compound, case, method, remark, Bader net charge Q_ads [e], "work function change upon adsorption, ΔΦ [eV]", maximum harmonic vibrational wavenumber of the adsorbate [1/cm]
CH₃CHOH adsorbed on Rh(111) already carrying 9.9 F adatoms per square nanometre, in-plane cell area 1.01 nm², rev-vdW-DF2, "includes a transfer of charge that depends on the cell, and is probably overstated", 0.85, -1.53, 3079